4H-SiC (P63mc), Be on Si's site next to Sc on Si's site, in its lowest form at each charge / DD-r2SCAN (remark: not checked against measurements) / relaxation volume (charge 0): 7.0 Å³ / slope of the formation energy with tensile biaxial strain in the (001) plane (charge 0): -163 meV/% / slope of the formation energy with tensile strain under uniaxial stress along [100] (charge 0, minimum over orientations): -139 meV/% / slope of the formation energy with tensile strain under uniaxial stress along [100] (charge 0, maximum over orientations): 78 meV/%
O loss from adsorbed HCOOH to give CHOH* and O* on Rh(111) after preadsorption of 1.3 C5H5 per nm², slab area 1.57 × 10⁻¹⁴ cm² per cell / rev-vdW-DF2 / O-C distance in the transition state (breaking bond): 2.02 Å / magnitude of the transition state's imaginary frequency (rigid slab): 372 cm-1 / net Bader charge on the adsorbate in the transition state: -0.60 e / zero-point correction to the forward barrier: -0.04 eV
Zn at the Mo(110)/Ru(0001) coincidence interface, one solute atom per 1.05 nm², with Ru strained 3% and 0.9% to fit a 15:16 surface-cell match at 24.7° rotation / DFT-PBEsol (remark: not checked against measurements; an idealized interface, with no sites tried inside the Ru) / segregation energy from a substitutional site in bulk Mo (negative if bound) (most stable site): -0.46 eV
α-cristobalite SiO$_{2}$(101) surface with 4.9 single silanol groups per nm², band of the O-H stretch of hydrogen-bonded OH bonded to Si (one mode per cell) at the reacting site before the step O-MoOCl3* + NH3 → O-MoOCl2(NH2)* + HCl (earlier: MoOCl4 binds at O-H and loses Cl as HCl), computational cell 1.6 nm² in area / rev-vdW-DF2 (remark: not checked against measurements) / infrared intensity (per cell, field normal to the surface): 130 km/mol
the aqueous cleavage of the Si-O bond of SiF3-OSi(OH)3 (a cluster model of SiO2) by water, no further explicit waters, etchant at 1 mol/L, associative path / LC-ωPBE-D3(BJ)/SMD//B3LYP-D4 (remark: this method missed its lab check) / Gibbs energy barrier at 25 °C (largest rise from the reactants or any minimum reached first): 112.6 kJ/mol / log10 of the Eyring rate per bond in s⁻¹ (25 °C, in pure water): -6.9
TiSi2 (Cmcm), Ga migration by the vacancy mechanism, on Si's site, paired with a vacancy of Si, axes a < c < b, rich limits set by the pure elements or spontaneous vacancies, ignoring other compounds / RPBE on r2SCAN geometries (remark: the same calculation in r2SCAN missed its lab check; diffusion in real samples may be far faster) / activation energy of diffusion with equilibrium vacancies (Ti-rich): 0.76 eV / activation energy of diffusion with equilibrium vacancies (Si-rich): 1.45 eV
RhSi (rhodium monosilicide) (Pnma, No. 62), lithium impurity atoms dissolved, element-rich limits at μ$_{i}$ = μ$_{i}$(pure element) or where a vacancy formation energy reaches zero, other compounds neglected / optB86b-vdW on r2SCAN geometries (remark: not checked against measurements) / equilibrium activation energy of diffusion as an interstitial, from its most stable site (Rh-rich): 2.16 eV / equilibrium activation energy of diffusion as an interstitial, from its most stable site (Si-rich): 2.25 eV
the product complex of the gas-phase protolysis ScH2Br + H2 → ScH3 + HBr, singlet / ωB97X-D3(BJ) / H-Br distance (bond that the reaction forms): 1.43 Å / H-Br Mayer bond order (bond that the reaction forms): 0.96